At the LDA level, S substituting for As (site 4 of 4) in In3GaAs4 (Pm) (1 in 16) (remark: doubtful: it includes the strain energy of another functional's geometry) shows a substitution energy of -0.2 eV.
At the r2SCAN+D3(BJ)-ATM level, Ag-site vanadium in silver aluminum telluride AgAlTe2 (I-42d, tetragonal) (1/8 substitution) (remark: doubtful: it includes the strain energy of another functional's geometry) shows a substitution energy of 1.1 eV.
According to PBEsol, Si-site Al (site 2 of 4) in P4 Ru1 Si4 (P1, triclinic) (1/16 substitution) has a substitution energy of 0.9 eV.
According to PET-OMat-S (machine-learned potential), Te-site As (site 6 of 7) in cadmium mercury telluride CdHg6Te7 (Cm, monoclinic) (1/21 substitution) has a substitution energy of 0.9 eV.
At the PET-OMat-S (machine-learned potential) level, Mo-site W in Hf-Mo-Fe compound Hf2MoFe3 (R-3m, rhombohedral) (1/4 substitution) (remark: not the ground state) shows a substitution energy of 0.0 eV.
At the PET-OMat-S (machine-learned potential) level, Hf-site Zr in Ca-Hf-Pd compound Ca3HfPd4 (P4/mmm, tetragonal) (1/4 substitution) shows a substitution energy of 0.1 eV.
At the vdW-DF2 level, Al-site Zn in barium aluminum oxide Ba3AlO5 (I4/mcm, tetragonal) (1/8 substitution) shows a substitution energy of 6.3 eV.
According to PET-MAD-S 1.6 (machine-learned potential), C-site B (next to 6 Ti) in zirconium tungsten titanium carbide Zr2WTi2C5 (R-3m, rhombohedral) (1/20 substitution) has a substitution energy of 1.2 eV.
At the r2SCAN+rVV10 level, In-site Sn in scandium indium aluminum nitride Sc4InAlN6 (Pmm2, orthorhombic) (1/4 substitution) shows a substitution energy of 0.4 eV.
At the PET-OMat-S (machine-learned potential) level, Al-site Cd (12-fold site) in Co-Ag-Al compound CoAg2Al2 (I4mm, tetragonal) (1/10 substitution) shows a substitution energy of 0.2 eV.
According to r2SCAN+rVV10, Sn-site In in vanadium tin oxide VSnO2 (R-3m, rhombohedral) (1/7 substitution) (remark: doubtful: the cells may differ in a second way, such as a distortion that only some of them made, so their differences needn't come from the stated change) has a substitution energy of -0.7 eV.
At the PBEsol level, Mo-site Lu in WC-type MoC (1/18 substitution) shows a substitution energy of 2.5 eV.
At the r2SCAN level, Fe substituting for Se (site 2 of 2) in β-SeO2 (Pmc21) (1 in 8) (remark: doubtful: it includes the strain energy of another functional's geometry) shows a substitution energy of -0.5 eV.
According to LDA, C-site S in C1 Hf2 N3 Ti2 (P4/mmm, tetragonal) (1/4 substitution) (remark: doubtful: it includes the strain energy of another functional's geometry) has a substitution energy of 0.0 eV.
According to r2SCAN+D3(BJ), O substituting for N (next to 4 Sc and 2 Y) in Y2Sc5AlN8 (C2/m) (1 in 16) (remark: doubtful: it includes the strain energy of another functional's geometry) has a substitution energy of -3.1 eV.
At the PBEsol level, Pd-site Ag in potassium sodium palladium selenide KNaPdSe2 (Cmc21, orthorhombic) (1/6 substitution) shows a substitution energy of 1.0 eV.
At the r2SCAN+D3(BJ) level, Sb-site In in enargite-type Cu3SbS4 (1/4 substitution) (remark: doubtful: it includes the strain energy of another functional's geometry) shows a substitution energy of -1.4 eV.
At the PBEsol level, Te-site S (site 5 of 6) in magnesium cadmium zinc telluride Mg3CdZn2Te6 (P1, triclinic) (1/24 substitution) shows a substitution energy of -0.9 eV.
According to MS0, Ru-site Ir in yttrium ruthenium oxide Y3RuO7 (C2221, orthorhombic) (1/4 substitution) (remark: not the ground state; doubtful: it includes the strain energy of another functional's geometry) has a substitution energy of 1.5 eV.
At the r2SCAN level, W-site Mn (next to 6 Mo and 2 W) in W-Mo compound W5Mo7 (C2/m, monoclinic) (1/15 substitution) shows a substitution energy of 0.5 eV.
According to PET-OMat-S (machine-learned potential), Nb-site La in L12 NbRu3 (1/8 substitution) has a substitution energy of 2.1 eV.
According to r2SCAN+rVV10, Al-site Ni in Ti-Mo-Al compound TiMo2Al (F-43m, cubic) (1/16 substitution) (remark: doubtful) has a substitution energy of 0.0 eV.
At the vdW-DF2 level, Sr-site Hf (11-fold site) in Sr-Pt-Bi compound Sr6PtBi2 (P-62m, hexagonal) (1/18 substitution) (remark: doubtful: it includes the strain energy of another functional's geometry) shows a substitution energy of 2.8 eV.
According to PBEsol, Al-site Ge (5-fold site) in Ca-Zn-Al compound CaZn2Al2 (Cmme, orthorhombic) (1/12 substitution) has a substitution energy of -0.6 eV.